First-principles data

Q: What does PBE give for CaUN2 in I41/amd, #141?
A: The max. atomic moment is 1.31 μ_B, the saturation magnetic polarisation J_s is 0.37 T, the absolute spin polarisation at the Fermi level is 79 % and the lowest energy among non-FM spin configurations, referenced to FM is 48 meV per magnetic atom.

Q: What does r²SCAN+U give for Ba2Ce2U3O11 in R-3m, #166 (remark: the magnetic order is undecided)?
A: The max. atomic moment is 1.72 μ_B, the saturation magnetic polarisation J_s is 0.33 T and the lowest energy among non-FM spin configurations, referenced to FM is 0.0 meV per magnetic atom.

Q: What does r²SCAN+U give for PmNiO3 in Imma (remark: 4f moments left out)?
A: The max. atomic moment is 1.40 μ_B, the saturation magnetic polarisation J_s is 0.21 T, the absolute spin polarisation at the Fermi level is 100 % and the lowest energy among non-FM spin configurations, referenced to FM is 35 meV per magnetic atom.

Task: estimate the r²SCAN result for CsTi2OTe2 in P4/mmm, #123.
Answer: max. atomic moment 0.67 μ_B, saturation magnetic polarisation J_s 0.00 T, absolute spin polarisation at the Fermi level 0.0 % and lowest energy among non-FM spin configurations, referenced to FM -41 meV per magnetic atom

Task: estimate the r²SCAN result for CsPdF6 in R-3, #148.
Answer: max. atomic moment 0.36 μ_B, saturation magnetic polarisation J_s 0.09 T, absolute spin polarisation at the Fermi level 100 % and lowest energy among non-FM spin configurations, referenced to FM 19 meV per magnetic atom

Q: What does r²SCAN+rVV10 give for LuCr3Se6 in C2/m?
A: The max. atomic moment is 2.92 μ_B, the saturation magnetic polarisation J_s is 0.00 T and the lowest energy among non-FM spin configurations, referenced to FM is -1 meV per magnetic atom.

Q: What does r²SCAN give for Mn2RuP2 in P42/nmc, #137?
A: The max. atomic moment is 2.87 μ_B, the saturation magnetic polarisation J_s is 1.04 T, the absolute spin polarisation at the Fermi level is 49 % and the lowest energy among non-FM spin configurations, referenced to FM is 48 meV per magnetic atom.

Q: What does r²SCAN give for Na2Fe3Ni9As7 in P-6, #174?
A: The max. atomic moment is 2.50 μ_B, the saturation magnetic polarisation J_s is 0.00 T, the absolute spin polarisation at the Fermi level is 0.0 % and the lowest energy among non-FM spin configurations, referenced to FM is -43 meV per magnetic atom.

Task: estimate the PBE result for orthorhombic perovskite DyNiO3 (remark: 4f moments left out).
Answer: max. atomic moment 0.77 μ_B, saturation magnetic polarisation J_s 0.22 T, absolute spin polarisation at the Fermi level 50 % and lowest energy among non-FM spin configurations, referenced to FM 10 meV per magnetic atom

Task: estimate the PBE result for LaCoSb2 in P4/nmm.
Answer: max. atomic moment 0.90 μ_B, saturation magnetic polarisation J_s 0.00 T, absolute spin polarisation at the Fermi level 0.0 % and lowest energy among non-FM spin configurations, referenced to FM -1 meV per magnetic atom

Q: What does r²SCAN+U give for Ba2CoUO6 in Fm-3m, #225?
A: The max. atomic moment is 2.61 μ_B, the saturation magnetic polarisation J_s is 0.00 T and the lowest energy among non-FM spin configurations, referenced to FM is -1 meV per magnetic atom.

Q: What does r²SCAN give for EuNbB4 in P6/mmm, #191?
A: The max. atomic moment is 6.52 μ_B, the saturation magnetic polarisation J_s is 0.00 T, the absolute spin polarisation at the Fermi level is 0.0 % and the lowest energy among non-FM spin configurations, referenced to FM is -20 meV per magnetic atom.